Computed values

- Si-site Ni at the (101) twin boundary in NiSi (MnP structure type), 1 antisite/1.01 nm²: DFT (PBEsol) (remark: not checked against measurements; the antisite atom relaxes over 1 Å off that site) segregation energy from a substitutional site in bulk NiSi (negative if bound) (most stable site) -0.11 eV